Calculated properties

Cs2NaLi3As2 (Pm, #6) | r2SCAN+rVV10 shifted to the HSE06 gap | index of refraction along b at a wavelength of 589 nm: 2.68 | RI (λ = 589 nm, ⊥ ab plane): 2.91 | refractive index along the a axis at 589 nm: 3.27
Ba2Mg16Zn (R3m, #160) | r2SCAN meta-GGA | atomic volume: 26 Å³ per atom